Simulation summary

LaScCuSi2 in I-4m2, No. 119; r2SCAN; ρλ along the c-axis 13.97 10⁻¹⁶ Ω m²
BeZn3S2Se2 in Pm, No. 6; HISS; electron effective mass m* 0.23 m_e
rock-salt SnTe in Fm-3m, No. 225, (111) biaxial strain, ε = +1%; LDA+SOC (remark: doubtful: so small a gap may close between the k-points); computed band gap Eg 0.06 eV; vs experiment: unstrained SnTe (NaCl type, Fm-3m): band gap = 0.18 eV (at L)
Hf3C2N in P-3m1, No. 164, [0001]–[1-100] shear strain: +5.4%; PBEsol (remark: without LO-TO splitting); highest phonon wavenumber at q = 0 (without LO–TO splitting) 683 cm^-1